| compound | system | method | remark | result |
|---|---|---|---|---|
| unsupported (100) nanosheet comprising 6 cationic layers of antipolar Pbca-ZrO2 | indexed on a 10.1 × 5.3 × 5.1 Å cell, with 1 HCl taken up on each face per 27 Å² cell | HSE06 on r2SCAN+rVV10 geometries | not checked against measurements; the bare film is only metastable | ΔE per adsorbed HCl with respect to the clean film (negative when adsorption is favored) -1.846 eV |
| free-standing HfO2 slab (parent phase: polar orthorhombic Pca21, orientation: (101), cation layers: 8) | polar axis c, with 1 NH3 taken up on each face per 36 Å² cell | LDA on r2SCAN+rVV10 geometries | not checked against measurements; includes the effect of the field from its faces' net charge; the bare film is only metastable; it may have no barrier to the lower form; only metastable | ΔE per adsorbed NH3 with respect to the clean film (negative when adsorption is favored) -1.995 eV |
| free-standing Hf0.5Zr0.5O2 slab (parent phase: polar orthorhombic Pca21, orientation: (011), cation layers: 6) | polar axis c, Hf and Zr in alternate planes, with 1 × (OH⁻ added on the positive face and H⁺ added on the negative face) per 37 Å² cell | PBEsol on r2SCAN+rVV10 geometries | not checked against measurements; the bare film is only metastable | ΔE per surface charge pair added by H2O uptake, vs. the bare slab (negative if favorable) -2.994 eV |
| isolated Al2O3(001) slab of 6 cation layers built from the θ phase (C2/m) | indexed on a 11.8 × 2.9 × 5.6 Å cell, 2×1 cell, with 1 H2O taken up on each face per 34 Å² cell | PBEsol on r2SCAN+rVV10 geometries | the same calculation in r2SCAN+rVV10 missed its lab check | ΔE per adsorbed H2O with respect to the clean film (negative when adsorption is favored) -2.614 eV |